Simulation summary

Compound, Symmetry, Functional, Remark, Result
LiNb3O8, Cm, r2SCAN, -, mean distance from Nb to its 5 nearest neighbours 1.962 Å
NbFeIr6, P-6m2, r2SCAN, not the ground state, density of states within about 0.4 eV of the Fermi level 0.642 states/eV per atom; spin polarisation near the Fermi level 26.87 %; highest zone-centre vibration of the computed cell 216.5 cm⁻¹; largest spin moment on one atom 3.280 μB; energy of mixing from NbIr3 and FeIr3 in the P63/mmc structure 24.18 meV/atom